DFT results

formula; case; method; remark; core-level F 1s binding energy (from the vacuum level of the adsorbate-free surface, calibrated to one measured line) [eV]
F/a-HfO2 at 6.7 F atoms nm⁻²; "surface F atom (bonded to Hf, and to Zr of the adsorbate; 0.8 Å below the adsorbate-free surface's top heavy atom; one of 2 alike) beside intact adsorbed ZrCl4, coverage 0.84 × 10¹⁴ cm⁻²"; r²SCAN ΔSCF on r²SCAN+rVV10 geometries; "its lab check passed, but had no case like this; one small patch, and a learned potential made the glass; the surface is metastable, as it has a lower form; a bond of the surface opens"; 691.36